Simulation summary

r2SCAN+rVV10 predicts that a short-circuited metal-insulator-metal stack (metal: Mo(110), insulator: wurtzite Al0.67Sc0.33N(0001)) (8 cation planes thick, ordered alloy with zigzag chains of the rarer cation, bcc Mo strained to fit the film, single domain, with Ti in place of the metal of the electrode's first plane at its top interface, polarized toward the top interface, planes counted from the interface that the polarization points away from) (remark: not checked against measurements; an interface reacted) has a mean cation Bader charge q_Bader in cation plane 1 of 2.18 e, a mean cation Bader charge q_Bader in cation plane 2 of 2.23 e, a mean cation Bader charge q_Bader in cation plane 3 of 2.23 e, a mean cation Bader charge q_Bader in cation plane 4 of 2.22 e, a mean cation Bader charge q_Bader in cation plane 5 of 2.23 e and a mean cation Bader charge q_Bader in cation plane 6 of 2.22 e. r2SCAN+rVV10 predicts that (0001)-oriented wurtzite Al0.67Sc0.33N between short-circuited titanium-terminated TiN(111) electrodes (8 cation planes thick, ordered alloy with zigzag chains of the rarer cation, rock-salt TiN strained to fit the film, single domain, with 1/3 O added for each outermost cation at its top interface, polarized away from the top interface, planes counted from the interface that the polarization points away from) (remark: not checked against measurements; the electrode is strained by up to 5.6%; an interface reacted) has a mean cation Bader charge q_Bader in cation plane 1 of 2.12 e, a mean cation Bader charge q_Bader in cation plane 2 of 2.20 e, a mean cation Bader charge q_Bader in cation plane 3 of 2.23 e, a mean cation Bader charge q_Bader in cation plane 4 of 2.22 e, a mean cation Bader charge q_Bader in cation plane 5 of 2.22 e and a mean cation Bader charge q_Bader in cation plane 6 of 2.22 e. r2SCAN+rVV10 gives an IrO2(101)/PbZr0.5Ti0.5O3(001)/IrO2(101) capacitor (P4mm film, O-terminated electrodes) under short-circuit conditions (11 cation planes thick, ending in (Zr,Ti)O2, ordered alloy, rutile IrO2 strained to fit the film, abrupt single-domain model, planes counted from the interface that the polarization points away from) (remark: not checked against measurements; the electrode is strained by up to 5.9%; an electrode reconstructed) a mean cation Bader charge q_Bader in cation plane 1 of 2.44 e, a mean cation Bader charge q_Bader in cation plane 2 of 1.40 e, a mean cation Bader charge q_Bader in cation plane 3 of 2.44 e, a mean cation Bader charge q_Bader in cation plane 4 of 1.40 e, a mean cation Bader charge q_Bader in cation plane 5 of 2.47 e and a mean cation Bader charge q_Bader in cation plane 6 of 1.41 e. r2SCAN+rVV10 gives a short-circuited CoSi2(001)/Hf0.5Zr0.5O2(001)/CoSi2(001) capacitor with a ferroelectric Pca2_1 film and Si-terminated electrodes (8 cation planes thick, ordered alloy, fluorite-type CoSi2 strained to fit the film, abrupt single-domain model, polarization counted from cubic fluorite, with 1/2 H added for each outermost cation at its top interface, polarized toward the top interface, planes counted from the interface that the polarization points away from) (remark: not checked against measurements; the electrode is strained by up to 5.1%) a mean cation Bader charge q_Bader in cation plane 1 of 2.58 e, a mean cation Bader charge q_Bader in cation plane 2 of 2.67 e, a mean cation Bader charge q_Bader in cation plane 3 of 2.67 e, a mean cation Bader charge q_Bader in cation plane 4 of 2.67 e, a mean cation Bader charge q_Bader in cation plane 5 of 2.67 e and a mean cation Bader charge q_Bader in cation plane 6 of 2.67 e. r2SCAN+rVV10 predicts that a shorted metal-ferroelectric-metal structure of Pca2_1 ZrO2(001) with Mo(110) as top and bottom electrodes (8 cation planes thick, bcc Mo strained to fit the film, abrupt single-domain model, polarization counted from cubic fluorite, with 1/2 O removed and 1/2 F added for each outermost cation at its top interface, polarized away from the top interface, planes counted from the interface that the polarization points away from) (remark: not checked against measurements) has a mean cation Bader charge q_Bader in cation plane 1 of 2.44 e, a mean cation Bader charge q_Bader in cation plane 2 of 2.68 e, a mean cation Bader charge q_Bader in cation plane 3 of 2.68 e, a mean cation Bader charge q_Bader in cation plane 4 of 2.68 e, a mean cation Bader charge q_Bader in cation plane 5 of 2.68 e and a mean cation Bader charge q_Bader in cation plane 6 of 2.68 e. r2SCAN+rVV10 predicts that ferroelectric orthorhombic (Pca2_1) ZrO2(001) sandwiched between CoAl(110) electrodes under short-circuit conditions (8 cation planes thick, CsCl-type CoAl strained to fit the film, abrupt single-domain model, polarization counted from cubic fluorite, polarized from bottom to top, with one O moved from the film's outermost layer into the electrode at the top interface, one per 80 Å², neutral cell, planes counted from the interface that the polarization points away from) (remark: not checked against measurements; the electrode is strained by up to 6.5%) has a mean cation Bader charge q_Bader in cation plane 1 of 2.54 e, a mean cation Bader charge q_Bader in cation plane 2 of 2.68 e, a mean cation Bader charge q_Bader in cation plane 3 of 2.68 e, a mean cation Bader charge q_Bader in cation plane 4 of 2.68 e, a mean cation Bader charge q_Bader in cation plane 5 of 2.68 e and a mean cation Bader charge q_Bader in cation plane 6 of 2.68 e.